Calculated properties

crystal; space group; functional; remark; heat of formation [eV per atom]; measured
AgAl4CoRu2; No. 166; PBE; -; -0.5; -
PbS4Zr; No. 156; rev-vdW-DF2; -; -0.9; -
CuPt-ordered In0.5Ga0.5Sb; No. 160; PBE+D4; doubtful: it includes the strain energy of another functional's geometry; 0.0; -
Ge4Si3Zr; No. 8; PBE; -; 0.0; -
SiV; No. 38; MACE-MPA-0 (machine-learned potential); doubtful: it relaxed to a cell whose proportions differ from the given one's by over 8%; -0.3; -
ordered VAl0.5Ga0.5O3; No. 146; r2SCAN; doubtful: it includes the strain energy of another functional's geometry; -2.7; -
NbSiAs; P4/nmm; r2SCAN; -; -0.7; -
NbSi4Ti2V; No. 47; PBEsol; -; -0.5; -
CaO6PbZr2; No. 123; PBE; -; -2.8; -
Ge2NiPt5Si2; No. 8; LDA; -; -0.6; -
AlTa; No. 65; PBEsol; -; -0.2; AlTa (phase not stated): formation enthalpy = -19.2 kcal/mol, or -0.416 eV/atom (298 K)
ordered ZnS0.5Se0.5; No. 166; WC; -; -0.5; -